Calculated properties

[PET-MAD, by classical dynamics] Sr7Sn10As12 [P2/m], element: Sn, temperature: 800, vacancies: 2: activation energy of Sn's diffusion with 2% of its sites empty, in dynamics under a universal potential = 0.83 eV